Computed values

formula & symmetry & case & theory & remark & result \\
\hline
monoclinic IrSi$_2$Ti(001) slab & P2$_1$/m & 18.1 Å thin film & GGA-PBEsol & - & specific surface energy 2.10 J/m² \\
orthorhombic ordered Sn$_{0.5}$Ge$_{0.5}$Se & Pmc2$_1$ & 2D slab, 2-layer-thick film & rev-vdW-DF2 & - & mean nearest-neighbor separation 2.634 angstrom; vertical height h between the lowest and highest atoms 8.452 angstrom; average interlayer distance d 5.629 angstrom \\
trigonal HfN$_3$VZr & P3m1 & - & GGA-PBEsol & doubtful & DOS within ~0.4 eV of E$_F$ 0.515 states/eV per atom \\
trigonal ordered HgSe$_{0.75}$Te$_{0.25}$ & P3m1 & Ag$_{\mathrm{Hg}}$ (site 1 of 4), 1-in-16 replacement & WC & doubtful: it includes the strain energy of another functional's geometry & substitution energy E$_{sub}$ 0.74 eV \\
zinc-blende InP & F-43m & neutral P vacancy, 32-atom cell & r²SCAN & doubtful & net spin magnetic moment per cell 0.333 μ_B; maximum site-projected spin moment 0.015 μ_B \\
orthorhombic AsGaSc$_2$Ta$_2$ & F222 & Ga$_{\mathrm{As}}^{0}$, 36-atom simulation cell, with respect to the elemental phases & SevenNet-l3i5 (machine-learned potential) & - & energy of formation 1.24 eV \\
CsCl-type CdSc(110) slab & - & 7.4 Å thin film & WC & - & theoretical E$_g$ 0.00 eV \\
rhombohedral Cd$_5$S$_3$SeTe(11$\bar{2}$0) slab & R3m & 6.4 Å thin film & GGA-PBEsol & - & specific surface energy 0.36 J/m² \\
HfS$_3$TeZr & - & S$_{\mathrm{Te}}^{0}$ in a sheet, 36-atom simulation cell, with respect to the elemental phases & GGA-PBEsol & - & energy of formation -1.08 eV \\
rhombohedral BiSeTeTl(11$\bar{2}$0) slab & R3m & 6.5 Å thin film & DFT-LDA & - & specific surface energy 0.56 J/m² \\
monoclinic CaHfRb$_2$Se$_4$ & C2/m & - & GGA-PBEsol & without LO-TO splitting & highest phonon wavenumber at q = 0 (without LO–TO splitting) 220 cm^-1 \\
orthorhombic ordered Zr$_{0.5}$Ti$_{0.5}$H & Pmmm & V$_{\mathrm{Zr}}^{0}$, 32-atom simulation cell, with respect to the elemental phases & GGA-PBEsol & - & energy of formation 2.44 eV \\